Relaxed structures from a DFT study of interstitial C at the coincidence interface of Al-terminated θ-CuAl2(001) with Ta-terminated WC-type TaN(0001)

They can include metastable forms and reference structures, such as a clean host or a free molecule. Learned potentials proposed many of the starting structures, and made any amorphous part.

A slab (Al62CCu31N45Ta60), relaxed in r2SCAN with the first 48 atoms held:
199
Lattice="6.0007 6.0007 0 -12.0015 6.0007 0 0 0 35.52" pbc="T T F"
N 1.68 2.054 13.746
N -9.531 5.256 13.701
N -1.928 5.659 13.749
N 5.671 6.046 13.747
N -4.745 6.469 13.737
N -7.523 7.259 13.728
N -5.535 9.249 13.729
N -1.137 2.862 13.8
N -3.934 3.651 13.75
N 3.668 4.057 13.757
N -6.737 4.447 13.77
N 0.883 4.844 13.791
N 2.879 6.842 13.792
N 0.071 7.654 13.776
N -2.721 8.462 13.771
Ta -2.366 4.076 15.233
Ta -5.137 4.861 15.187
Ta -7.973 5.676 15.172
Ta -0.339 6.023 15.22
Ta -10.721 6.429 15.155
Ta -3.154 6.846 15.186
Ta 1.687 8.048 15.224
Ta -8.712 8.436 15.191
Ta -3.969 9.682 15.174
Ta -6.727 10.421 15.196
Ta -1.525 1.22 15.271
Ta 0.488 3.234 15.269
Ta 2.478 5.23 15.32
Ta -5.948 7.657 15.251
Ta -1.124 8.832 15.311
Cu -6.841 4.748 17.242
Cu -3.059 8.53 17.239
Cu -9.945 7.494 17.337
Cu -5.804 11.642 17.342
Cu -2.603 2.602 17.419
Cu -0.912 4.29 17.423
Al -4.739 3.614 17.632
Al -9.335 5.018 17.601
Al -1.927 6.425 17.613
Al -4.758 6.456 17.589
Al 0.818 6.852 17.598
Al -8.035 9.699 17.561
Al -7.471 7.071 17.698
Al -5.394 9.16 17.7
Al -0.283 1.967 17.804
Al 1.44 4.119 17.8
Al 3.557 6.237 17.795
Al -1.16 8.836 18.72
Ta -1.534 1.257 6.513
Ta 0.467 3.257 6.513
Ta -2.331 4.054 6.514
Ta -5.13 4.853 6.507
Ta 2.467 5.257 6.514
Ta -7.932 5.655 6.5
Ta -0.331 6.055 6.515
Ta -10.735 6.457 6.503
Ta -3.13 6.854 6.507
Ta -5.932 7.655 6.5
Ta 1.669 8.055 6.515
Ta -8.734 8.458 6.504
Ta -1.129 8.854 6.508
Ta -3.931 9.655 6.5
Ta -6.734 10.458 6.504
N 1.665 2.059 7.98
N -1.133 2.856 7.989
N -3.932 3.654 7.987
N 3.665 4.059 7.981
N -6.732 4.454 7.979
N 0.868 4.856 7.99
N -9.534 5.257 7.973
N -1.931 5.655 7.987
N 5.665 6.059 7.98
N -4.732 6.455 7.978
N 2.867 6.856 7.99
N -7.534 7.257 7.973
N 0.069 7.655 7.988
N -2.731 8.455 7.979
N -5.534 9.258 7.973
Ta -1.528 1.251 9.416
Ta 0.472 3.252 9.415
Ta -2.326 4.049 9.414
Ta -5.126 4.849 9.405
Ta 2.473 5.251 9.417
Ta -7.927 5.65 9.396
Ta -0.326 6.05 9.416
Ta -10.729 6.452 9.398
Ta -3.125 6.85 9.405
Ta -5.927 7.65 9.397
Ta 1.674 8.05 9.416
Ta -8.729 8.452 9.401
Ta -1.125 8.849 9.409
Ta -3.927 9.65 9.396
Ta -6.729 10.452 9.401
N -9.531 5.253 10.846
N 1.668 2.058 10.859
N -1.131 2.853 10.879
N -3.93 3.651 10.87
N 3.667 4.057 10.863
N -6.73 4.449 10.861
N 0.871 4.853 10.88
N -1.928 5.653 10.87
N 5.666 6.056 10.86
N -4.731 6.454 10.858
N 2.87 6.853 10.88
N -7.53 7.255 10.851
N 0.07 7.653 10.875
N -2.726 8.454 10.861
N -5.532 9.254 10.851
Ta -1.529 1.252 12.337
Ta 0.471 3.251 12.336
Ta -2.327 4.05 12.325
Ta -5.129 4.849 12.311
Ta 2.473 5.251 12.34
Ta -7.926 5.649 12.294
Ta -0.324 6.051 12.329
Ta -10.73 6.453 12.293
Ta -3.126 6.852 12.311
Ta -5.928 7.651 12.303
Ta 1.673 8.048 12.33
Ta -8.728 8.453 12.305
Ta -1.126 8.85 12.333
Ta -3.925 9.65 12.295
Ta -6.73 10.452 12.306
Cu -3.774 1.949 19.347
Cu -9.157 8.41 19.334
Cu -6.718 10.848 19.318
Cu -6.31 5.259 19.433
Cu -0.296 5.454 19.367
Cu -3.565 7.981 19.451
Al -2.248 3.919 19.815
Al -10.61 6.301 19.878
Al -1.478 1.135 20.364
Al 0.554 3.174 20.405
Al -2.689 10.312 20.62
Al -5.507 3.131 20.715
Al 3.454 4.262 20.747
Al -4.241 5.926 20.689
Al -7.396 7.205 20.658
Al -5.467 9.157 20.659
Al 1.57 6.104 20.768
Al -1.472 7.202 20.764
Cu -3.405 2.204 21.699
Cu -0.522 5.122 21.741
Cu -9.494 8.075 21.674
Cu -6.37 11.254 21.673
Cu -6.499 5.163 21.782
Cu -3.51 8.154 21.842
Al 0.471 1.289 22.873
Al -4.398 4.187 22.911
Al 1.576 4.182 22.895
Al 3.542 6.152 22.912
Al -7.371 9.159 22.923
Al -1.439 3.182 22.99
Al -8.551 6.056 22.997
Al -2.512 6.083 23.005
Al -5.528 7.203 23.02
Al 0.443 7.217 23.031
Al -1.511 9.109 22.984
Al -4.468 10.137 23.104
Cu -3.461 2.164 24.079
Cu -9.435 8.149 24.096
Cu -6.469 11.32 24.127
Cu -6.481 5.125 24.152
Cu -0.422 5.173 24.238
Cu -3.588 8.078 24.367
Al -4.167 5.66 25.091
Cu -5.866 9.142 25.059
Al 0.614 3.14 25.188
Al 3.635 4.154 25.25
Al -10.356 6.111 25.183
Al -1.384 1.348 25.272
Al -5.5 3.107 25.278
Al 1.689 6.039 25.282
Al -7.435 7.174 25.341
Al -1.46 7.191 25.265
Al -2.422 10.079 25.372
Cu -2.291 4.003 25.5
Cu -3.525 2.078 26.455
Cu -6.323 5.222 26.566
Al -5.027 7.492 26.731
Cu -9.32 8.108 26.697
Cu -6.242 11.477 26.691
Al -0.476 5.021 26.882
Cu -4.346 9.832 27.046
Al 2.092 4.287 27.483
Al -3.024 5.74 27.5
Al -6.999 9.283 27.468
Al 0.152 2.064 27.58
Al 3.861 6.443 27.784
Al -5.097 3.471 27.885
Al -9.981 6.077 27.893
Al -1.146 7.607 27.928
Al 1.266 6.703 28.031
Al -8.024 4.177 28.074
Al -2.303 3.276 28.228
Al -7.328 6.789 28.28
C -3.739 4.471 28.893
Al -3.581 8.186 28.887
Al -4.904 5.955 29.404

A slab (Al62Cu31N45Ta60), relaxed in r2SCAN with the first 48 atoms held:
198
Lattice="6.0007 6.0007 0 -12.0015 6.0007 0 0 0 35.52" pbc="T T F"
N 1.68 2.054 13.746
N -9.531 5.256 13.701
N -1.928 5.659 13.749
N 5.671 6.046 13.747
N -4.745 6.469 13.737
N -7.523 7.259 13.728
N -5.535 9.249 13.729
N -1.137 2.862 13.8
N -3.934 3.651 13.75
N 3.668 4.057 13.757
N -6.737 4.447 13.77
N 0.883 4.844 13.791
N 2.879 6.842 13.792
N 0.071 7.654 13.776
N -2.721 8.462 13.771
Ta -2.366 4.076 15.233
Ta -5.137 4.861 15.187
Ta -7.973 5.676 15.172
Ta -0.339 6.023 15.22
Ta -10.721 6.429 15.155
Ta -3.154 6.846 15.186
Ta 1.687 8.048 15.224
Ta -8.712 8.436 15.191
Ta -3.969 9.682 15.174
Ta -6.727 10.421 15.196
Ta -1.525 1.22 15.271
Ta 0.488 3.234 15.269
Ta 2.478 5.23 15.32
Ta -5.948 7.657 15.251
Ta -1.124 8.832 15.311
Cu -6.841 4.748 17.242
Cu -3.059 8.53 17.239
Cu -9.945 7.494 17.337
Cu -5.804 11.642 17.342
Cu -2.603 2.602 17.419
Cu -0.912 4.29 17.423
Al -4.739 3.614 17.632
Al -9.335 5.018 17.601
Al -1.927 6.425 17.613
Al -4.758 6.456 17.589
Al 0.818 6.852 17.598
Al -8.035 9.699 17.561
Al -7.471 7.071 17.698
Al -5.394 9.16 17.7
Al -0.283 1.967 17.804
Al 1.44 4.119 17.8
Al 3.557 6.237 17.795
Al -1.16 8.836 18.72
Ta -1.534 1.257 6.514
Ta 0.467 3.257 6.513
Ta -2.331 4.054 6.514
Ta -5.13 4.853 6.507
Ta 2.467 5.257 6.514
Ta -7.932 5.655 6.5
Ta -0.331 6.055 6.515
Ta -10.735 6.458 6.503
Ta -3.13 6.854 6.507
Ta -5.932 7.655 6.5
Ta 1.669 8.055 6.515
Ta -8.735 8.458 6.504
Ta -1.129 8.854 6.508
Ta -3.931 9.655 6.5
Ta -6.734 10.458 6.504
N 1.665 2.059 7.98
N -1.133 2.856 7.989
N -3.932 3.654 7.987
N 3.665 4.059 7.981
N -6.732 4.454 7.979
N 0.868 4.856 7.99
N -9.534 5.257 7.973
N -1.931 5.655 7.987
N 5.665 6.059 7.98
N -4.732 6.455 7.978
N 2.867 6.856 7.99
N -7.534 7.258 7.973
N 0.069 7.655 7.988
N -2.731 8.455 7.979
N -5.534 9.258 7.973
Ta -1.528 1.251 9.416
Ta 0.472 3.252 9.416
Ta -2.326 4.05 9.414
Ta -5.126 4.849 9.405
Ta 2.473 5.252 9.417
Ta -7.927 5.65 9.396
Ta -0.326 6.05 9.416
Ta -10.729 6.452 9.399
Ta -3.126 6.85 9.405
Ta -5.927 7.651 9.397
Ta 1.674 8.05 9.416
Ta -8.729 8.453 9.401
Ta -1.125 8.849 9.409
Ta -3.927 9.65 9.396
Ta -6.729 10.452 9.401
N -9.531 5.253 10.846
N 1.668 2.058 10.859
N -1.131 2.853 10.879
N -3.93 3.651 10.87
N 3.667 4.057 10.863
N -6.73 4.449 10.861
N 0.871 4.853 10.88
N -1.928 5.653 10.87
N 5.666 6.056 10.86
N -4.731 6.454 10.858
N 2.87 6.853 10.88
N -7.53 7.255 10.851
N 0.07 7.653 10.875
N -2.726 8.454 10.861
N -5.532 9.254 10.851
Ta -1.529 1.252 12.337
Ta 0.471 3.251 12.336
Ta -2.327 4.05 12.325
Ta -5.129 4.849 12.311
Ta 2.473 5.251 12.34
Ta -7.926 5.649 12.295
Ta -0.324 6.051 12.329
Ta -10.731 6.453 12.293
Ta -3.126 6.853 12.311
Ta -5.928 7.652 12.303
Ta 1.673 8.048 12.33
Ta -8.728 8.453 12.305
Ta -1.126 8.851 12.333
Ta -3.925 9.65 12.295
Ta -6.73 10.452 12.306
Cu -3.764 1.941 19.346
Cu -9.144 8.404 19.328
Cu -6.716 10.834 19.32
Cu -6.295 5.251 19.433
Cu -0.306 5.457 19.369
Cu -3.545 7.982 19.459
Al -2.257 3.922 19.837
Al -10.603 6.289 19.89
Al -1.472 1.13 20.371
Al 0.557 3.166 20.394
Al -2.674 10.295 20.625
Al -5.492 3.131 20.707
Al 3.446 4.255 20.746
Al -4.23 5.923 20.683
Al -7.386 7.187 20.652
Al -5.455 9.136 20.662
Al 1.564 6.098 20.764
Al -1.454 7.213 20.78
Cu -3.41 2.18 21.706
Cu -0.52 5.109 21.739
Cu -9.489 8.057 21.658
Cu -6.372 11.226 21.665
Cu -6.481 5.152 21.786
Cu -3.498 8.133 21.866
Al 0.461 1.273 22.829
Al -4.384 4.154 22.912
Al 1.567 4.154 22.89
Al 3.532 6.126 22.91
Al -7.366 9.134 22.913
Al -1.451 3.151 22.97
Al -8.541 6.031 22.974
Al -2.498 6.084 23.019
Al -5.515 7.186 23.022
Al 0.428 7.198 23.036
Al -1.513 9.097 23.009
Al -4.461 10.097 23.122
Cu -3.489 2.118 24.1
Cu -9.434 8.143 24.072
Cu -6.471 11.281 24.099
Cu -6.461 5.09 24.158
Cu -0.434 5.15 24.22
Cu -3.597 8.061 24.443
Al -4.129 5.595 25.072
Al -10.37 6.119 25.098
Cu -5.864 9.112 25.089
Al 0.566 3.077 25.171
Al -1.411 1.299 25.267
Al -5.54 3.028 25.284
Al 3.637 4.119 25.263
Al 1.685 5.988 25.295
Al -7.439 7.13 25.274
Cu -2.289 3.919 25.436
Al -1.518 7.144 25.385
Al -2.428 10.112 25.406
Cu -3.581 1.999 26.527
Cu -6.27 5.138 26.562
Cu -6.154 11.304 26.633
Al -5.098 7.335 26.726
Cu -9.305 7.968 26.692
Al -0.473 5.048 26.795
Cu -4.268 9.517 27.121
Al 0.276 1.723 27.485
Al 1.965 4.105 27.455
Al -3.086 5.419 27.531
Al -7.029 9.22 27.481
Al 3.81 6.107 27.595
Al -9.927 5.778 27.756
Al -1.922 3.024 27.912
Al -5.141 3.297 27.985
Al 1.275 6.563 28.129
Al -7.528 6.746 28.127
Al -1.918 9.952 28.124
Al -1.181 7.341 28.182
Al -3.645 7.786 28.935
Al -5.359 5.667 29.103

A slab (Al62CCu31N45Ta60), relaxed in r2SCAN with the first 48 atoms held:
199
Lattice="6.0007 6.0007 0 -12.0015 6.0007 0 0 0 35.52" pbc="T T F"
N 1.68 2.054 13.746
N -9.531 5.256 13.701
N -1.928 5.659 13.749
N 5.671 6.046 13.747
N -4.745 6.469 13.737
N -7.523 7.259 13.728
N -5.535 9.249 13.729
N -1.137 2.862 13.8
N -3.934 3.651 13.75
N 3.668 4.057 13.757
N -6.737 4.447 13.77
N 0.883 4.844 13.791
N 2.879 6.842 13.792
N 0.071 7.654 13.776
N -2.721 8.462 13.771
Ta -2.366 4.076 15.233
Ta -5.137 4.861 15.187
Ta -7.973 5.676 15.172
Ta -0.339 6.023 15.22
Ta -10.721 6.429 15.155
Ta -3.154 6.846 15.186
Ta 1.687 8.048 15.224
Ta -8.712 8.436 15.191
Ta -3.969 9.682 15.174
Ta -6.727 10.421 15.196
Ta -1.525 1.22 15.271
Ta 0.488 3.234 15.269
Ta 2.478 5.23 15.32
Ta -5.948 7.657 15.251
Ta -1.124 8.832 15.311
Cu -6.841 4.748 17.242
Cu -3.059 8.53 17.239
Cu -9.945 7.494 17.337
Cu -5.804 11.642 17.342
Cu -2.603 2.602 17.419
Cu -0.912 4.29 17.423
Al -4.739 3.614 17.632
Al -9.335 5.018 17.601
Al -1.927 6.425 17.613
Al -4.758 6.456 17.589
Al 0.818 6.852 17.598
Al -8.035 9.699 17.561
Al -7.471 7.071 17.698
Al -5.394 9.16 17.7
Al -0.283 1.967 17.804
Al 1.44 4.119 17.8
Al 3.557 6.237 17.795
Al -1.16 8.836 18.72
Ta -1.534 1.257 6.514
Ta 0.467 3.257 6.513
Ta -2.331 4.054 6.514
Ta -5.13 4.853 6.507
Ta 2.467 5.257 6.514
Ta -7.932 5.655 6.5
Ta -0.331 6.055 6.515
Ta -10.735 6.458 6.503
Ta -3.13 6.854 6.507
Ta -5.932 7.655 6.5
Ta 1.669 8.055 6.515
Ta -8.734 8.458 6.504
Ta -1.129 8.854 6.508
Ta -3.931 9.655 6.5
Ta -6.734 10.458 6.504
N 1.665 2.059 7.98
N -1.133 2.856 7.989
N -3.932 3.654 7.987
N 3.665 4.059 7.981
N -6.732 4.454 7.979
N 0.868 4.856 7.99
N -9.534 5.257 7.973
N -1.931 5.655 7.987
N 5.665 6.059 7.98
N -4.732 6.455 7.978
N 2.868 6.856 7.99
N -7.534 7.258 7.973
N 0.069 7.655 7.988
N -2.731 8.455 7.979
N -5.534 9.258 7.973
Ta -1.528 1.251 9.416
Ta 0.472 3.252 9.416
Ta -2.326 4.05 9.414
Ta -5.126 4.849 9.405
Ta 2.473 5.252 9.417
Ta -7.927 5.65 9.396
Ta -0.326 6.05 9.416
Ta -10.729 6.452 9.399
Ta -3.126 6.85 9.405
Ta -5.927 7.651 9.397
Ta 1.674 8.05 9.416
Ta -8.729 8.453 9.401
Ta -1.125 8.849 9.409
Ta -3.926 9.65 9.396
Ta -6.729 10.452 9.401
N -9.531 5.253 10.846
N 1.668 2.058 10.859
N -1.13 2.853 10.879
N -3.93 3.651 10.87
N 3.667 4.057 10.863
N -6.73 4.449 10.861
N 0.871 4.853 10.88
N -1.928 5.653 10.87
N 5.666 6.056 10.86
N -4.731 6.454 10.858
N 2.871 6.853 10.88
N -7.53 7.255 10.851
N 0.071 7.653 10.875
N -2.726 8.454 10.861
N -5.531 9.254 10.851
Ta -1.529 1.252 12.337
Ta 0.471 3.251 12.336
Ta -2.327 4.05 12.325
Ta -5.129 4.849 12.31
Ta 2.473 5.251 12.34
Ta -7.926 5.649 12.295
Ta -0.324 6.051 12.329
Ta -10.73 6.453 12.293
Ta -3.126 6.853 12.31
Ta -5.928 7.652 12.303
Ta 1.673 8.048 12.329
Ta -8.728 8.453 12.305
Ta -1.126 8.851 12.333
Ta -3.925 9.65 12.295
Ta -6.73 10.452 12.306
Cu -3.771 1.976 19.342
Cu -9.138 8.386 19.319
Cu -6.717 10.832 19.302
Cu -0.337 5.46 19.366
Cu -6.345 5.251 19.457
Cu -3.544 7.993 19.466
Al -2.276 3.939 19.857
Al -10.607 6.285 19.907
Al -1.487 1.149 20.369
Al 0.541 3.172 20.4
Al -5.461 9.142 20.647
Al -2.679 10.306 20.635
Al -5.527 3.131 20.71
Al 3.408 4.281 20.686
Al -4.286 5.96 20.683
Al 1.555 6.107 20.711
Al -7.386 7.191 20.671
Al -1.459 7.233 20.792
Cu -9.489 8.079 21.642
Cu -6.407 11.224 21.629
Cu -3.451 2.19 21.703
Cu -0.533 5.137 21.735
Cu -6.526 5.152 21.837
Cu -3.513 8.142 21.873
Al 0.46 1.261 22.753
Al -4.441 4.211 22.836
Al -7.411 9.147 22.848
Al -1.427 3.14 22.891
Al 1.56 4.178 22.864
Al 3.495 6.153 22.87
Al -8.552 6.053 22.973
Al -2.577 6.051 22.95
Al -5.56 7.194 23.046
Al 0.459 7.201 22.971
Al -1.535 9.106 23.052
Al -4.482 10.137 23.072
Cu -6.493 11.255 24.046
Cu -3.492 2.24 24.093
Cu -9.445 8.151 24.063
Cu -6.433 5.032 24.248
Cu -0.44 5.192 24.209
Cu -3.586 8.133 24.358
Al -10.408 6.114 25.046
Cu -5.967 8.999 24.989
Al -1.431 1.224 25.207
Al 0.595 3.103 25.154
Al 3.593 4.164 25.229
Al 1.675 6.062 25.291
Al -4.18 4.538 25.44
Al -7.558 7.009 25.362
Al -0.014 8.55 25.393
Cu -1.883 3.664 25.495
Al -2.228 6.457 25.514
Al -2.445 9.979 25.625
Al -4.862 7.143 26.34
Cu -3.66 2.156 26.483
Cu -6.291 11.305 26.568
Cu -6.333 5.203 26.67
Cu -9.408 8.029 26.697
Al -0.455 5.056 26.922
C -1.058 9.205 27.034
Cu -4.583 9.451 27.123
Al -7.079 9.132 27.417
Al 0.207 1.768 27.473
Al 2.008 4.219 27.471
Al -10.062 5.744 27.639
Al 3.775 6.273 27.633
Al -3.105 5.381 27.893
Al -5.207 3.371 28.04
Al -1.318 7.443 28.013
Al -1.983 3.033 28.072
Al 1.231 6.706 28.139
Al -7.713 6.722 28.18
Al -2.33 9.937 28.426
Al -3.864 7.789 28.883
Al -5.506 5.753 29.133
